Ti2InN MAX phase, +1.5% uniaxial strain along [0001] by LDA → density of states N(E) averaged over approximately E_F ± 0.2 eV 0.516 states/eV per atom, energy difference ΔE with respect to the unstrained lattice 1.700 meV per atom, stress along the uniaxial loading direction (positive for tension) 2.961 GPa
SbNbP2Cl2 (P-6m2), at 2 GPa by LDA → density of states N(E) averaged over approximately E_F ± 0.2 eV 0.516 states/eV per atom
hexagonal Cd3BiNAs2 (P-6m2, no. 187), at 1.5 GPa by PBE → density of states N(E) averaged over approximately E_F ± 0.2 eV 0.271 states/eV per atom
NbTa3Si4 (Pmmm), at 5 GPa by PBEsol → density of states N(E) averaged over approximately E_F ± 0.2 eV 0.402 states/eV per atom